[MACE-MPA-0 (machine-learned potential)] magnesium cadmium zinc selenide (MgCd6ZnSe8) [I-4m2, no. 119], Zn_{Cd} (q = 0), supercell size: 32 atoms, reference: pure elements: defect formation energy = -0.07 eV
[DFT-r2SCAN] Ga3Al4P2As5 [I-4m2, no. 119], P_{Ga} (q = 0) (next to 2 As and 2 P), supercell size: 28 atoms, reference: pure elements: defect formation energy = 2.86 eV
[PET-OMAD-S (machine-learned potential)] CaMg2Au2 intermetallic [P4/mmm, no. 123], V_{Mg} (q = 0), supercell size: 30 atoms, reference: pure elements: defect formation energy = 0.81 eV
[GAM] Zr2NiS4 [Cm], neutral Ni-on-S antisite (site 2 of 4), 35-atom cell, from the pure elements (remark: doubtful: it includes the strain energy of another functional's geometry): defect formation energy = 3.34 eV
[DFT-r2SCAN] In4GaAs3Sb2 [Cm, no. 8], V_{In} (q = 0) (site 2 of 4), supercell size: 30 atoms, reference: pure elements (remark: doubtful): defect formation energy = 3.14 eV
[MACE-MPA-0 (machine-learned potential)] rhodium zinc germanide (Rh2ZnGe) [Fm-3m, no. 225], V_{Ge} (q = 0), supercell size: 32 atoms, reference: pure elements: defect formation energy = 1.81 eV
[r²SCAN+rVV10] indium gallium aluminum nitride (InGa2Al2N5) [Imm2, no. 44], V_{Ga} (q = 0), supercell size: 30 atoms, reference: pure elements: defect formation energy = 7.51 eV
[WC] Hf2Ti3Rh intermetallic [R-3m, no. 166], Hf_{Rh} (q = 0), supercell size: 24 atoms, reference: pure elements (remark: doubtful: it includes the strain energy of another functional's geometry): defect formation energy = 3.55 eV
[DFT-r2SCAN] Ca2Ga5Al3 [P-4m2], neutral Ca vacancy, 30-atom cell, from the pure elements: defect formation energy = 2.37 eV
[DFT-r2SCAN] PdAuIn4 intermetallic [P4/mmm, no. 123], Au_{Pd} (q = 0), supercell size: 24 atoms, reference: pure elements: defect formation energy = 0.57 eV
[PET-MAD-S 1.6 (machine-learned potential)] Au8AgIn2 intermetallic [Immm, no. 71], V_{Au} (q = 0) (12-fold site), supercell size: 33 atoms, reference: pure elements: defect formation energy = 0.34 eV
[optB86b-vdW] Sn3Ge7Si6 [R3m, no. 160], Ge_{i} (q = 0), supercell size: 48 atoms, reference: pure elements (remark: doubtful: it includes the strain energy of another functional's geometry): defect formation energy = 2.13 eV
[DFT-r2SCAN] Ba2In4GeSn3 [P-4m2, no. 115], Ge_{In} (q = 0) (site 1 of 3), supercell size: 30 atoms, reference: pure elements: defect formation energy = 0.60 eV
[DFT-HSE06] Ti5Ga2Sn intermetallic [Fmmm, no. 69], Sn_{Ti} (q = 0) (site 3 of 3), supercell size: 32 atoms, reference: pure elements (remark: doubtful: it includes the strain energy of another functional's geometry): defect formation energy = 1.04 eV
[DFT-HSE06] Lu2O2Se [P6_3/mmc, no. 194], V_{Se} (q = 0), supercell size: 30 atoms, reference: pure elements (remark: doubtful: it includes the strain energy of another functional's geometry): defect formation energy = 4.53 eV
[DFT-PBEsol] mercury manganese fluoride (HgMnF6) [R-3, no. 148], V_{Mn} (q = 0), supercell size: 32 atoms, reference: pure elements (remark: doubtful): defect formation energy = 12.59 eV